First-principles data

compound; case; theory; shortest bond from adsorbate N to surface Cu [Å]
Mo(NtBu)2(NMe2)2 adsorbed on bare Cu(111); coverage 0.67 × 10¹⁴ cm⁻², molecular state; rev-vdW-DF2; 2.13